Simulation summary

BAs, sheet; GGA-PBEsol; valence band maximum below the vacuum level: 4.97 eV
PtSe2 (platinum diselenide), atomically thin sheet; HSE06@PBE; valence band maximum below the vacuum level: 6.10 eV